According to r²SCAN, fluorine substituting for oxygen in amorphous InGaZnO4 with a low density of 5.24 g/cm³ (charge +1, as a fluoride ion, with F bonded to Ga at 1.83 Å, Zn at 2.02 Å) (remark: a learned potential made the glass) has a highest harmonic LVM wavenumber of the defect in a rigid host of 509 1/cm and a Bader charge of that F of -0.77 e.